Simulation summary

Sc6Sb2As3Te (C2/m), neutral Sc interstitial, 36-atom cell, from the pure elements by GGA-PBEsol → defect formation energy 3.06 eV
triclinic Ge₆SSe₃Te₂ (P1), neutral sulfur self-interstitial, 36-atom cell, from the pure elements by r2SCAN-L (remark: doubtful: it includes the strain energy of another functional's geometry) → defect formation energy 1.82 eV